Formula	System	Functional	Remark	Result
(101) face of α-cristobalite (SiO2) bearing 4.9 single silanols (≡Si–OH) per square nanometre	reaction Si-O-H* + ZrCl4 → Si-O-ZrCl3* + HCl (next cycle's ligand exchange; following O-H* + SiCl4 → O-SiCl3* + HCl and then O-SiCl3* + H2O → O-SiCl2(OH)* + HCl and then O-SiCl2(OH)* + H2O → O-SiCl(OH)2* + HCl and then O-SiCl(OH)2* + H2O → O-Si(OH)3* + HCl; the grafted Si is bonded to one O of the surface), cell area 1.63 nm²	transition-state theory on HSE06-D3(BJ)//r2SCAN+rVV10 with a ωB97M-V cluster correction	r2SCAN+rVV10 missed its lab check on barriers	lg(k/s⁻¹) for passage over the barrier from the adsorbed state at 100 °C 1.5; lg(k/s⁻¹) for passage over the barrier from the adsorbed state at 200 °C 4.0; lg(k/s⁻¹) for passage over the barrier from the adsorbed state at 300 °C 5.6; lg(k/s⁻¹) for passage over the barrier from the adsorbed state at 400 °C 6.7
ferroelectric orthorhombic hafnium oxide	substitutional Y on the Hf site (Y_Hf), charge +1, spin 1, about C1 symmetry, nucleus: O with 2 Hf at 2.02 to 2.12 Å and 1 Y at 2.41 Å, 2.33 Å from the atom with the most spin	r2SCAN on HSE06 geometries	a lower, rearranged state exists; the defect's images may have set the spin's place; the electron may be partly the host's own; in a test radical the isotropic part was over 25% off the all-electron value	¹⁷O Fermi contact term -28.7 MHz; A_dip(¹⁷O) (A∥ = A_iso + 2A_dip) -29.1 MHz